crystal & symmetry & case & theory & remark & result \\
\hline
boron nitride & P-6m2 & freestanding sheet, layer count 3 & rev-vdW-DF2 & - & cleavage energy 0.38 J/m2 \\
Ag$_4$SeTe & Pc & neutral antisite Se on the Te sublattice (Se$_{Te}$), simulation box of 24 atoms & HSE06@PBE & - & calculated gap between filled and empty levels 0.123 eV \\
Si$_2$GeN$_4$ & P2$_1$/m & - & PET-MAD-S 1.6 (machine-learned potential) & - & volume 11.0 Å³/atom \\
NiAs-type SnCu & - & - & PBEsol & - & density of states within about 0.4 eV of the Fermi level 0.364 states/eV per atom \\
ThWB$_4$ & Cmmm & substitutional Ta on the W site (Ta$_{W}$), site fraction 1/4 & r2SCAN & - & density of states within about 0.4 eV of the Fermi level 0.230 states/eV per atom \\
WRu$_3$O$_8$ & Pmmm & neutral vacant O site (Va$_{O}$) (site 4 of 4), 24-atom simulation cell, with respect to the elemental phases & PBEsol & doubtful: the cells may differ in a second way, such as a distortion that only some of them made, so their differences needn't come from the stated change & defect formation energy 4.60 eV \\
(1 0 0) In$_2$AlAs$_2$Sb surface & Imm2 & 8.7 Å thick layer & RPBE & doubtful: it includes the strain energy of another functional's geometry & surface energy 0.34 J/m2 \\
(1 0 0) HfNiSi$_2$ surface & Pmn2$_1$ & 5.8 Å thick layer & PBE & - & work function 4.25 eV \\
(1 0 1) SrCo$_2$As$_2$ surface & I4/mmm & 7.4 Å thick layer & PBEsol & - & mean distance to the nearest neighbour 2.428 Å; distance between the film's outermost nuclei 6.274 Å; shortest distance between two atoms 2.217 Å \\
Ta$_5$Sb$_4$ & I4/m & - & PBEsol & - & calculated band gap 0.00 eV \\
Mo2Se3Te & Pmn21 & neutral Te-on-Se antisite (site 2 of 3), 24-atom cell, from the pure elements & MACE-MPA-0+D3(BJ) (machine-learned potential) & - & defect formation energy 0.68 eV \\
InGaAl2Sb4 & P3m1 & neutral In-on-Ga antisite, 32-atom cell, from the pure elements & PET-OMat-S (machine-learned potential) & - & defect formation energy 0.09 eV \\